Computed values

copper metagermanate (CuGeO₃) [C2/m, #12], (1 0 0) facet by r2SCAN+U+rVV10 → ionization potential 7.46 eV
InAlP2 [I-42d] by HSE06+D3 → E_form -0.49 eV per atom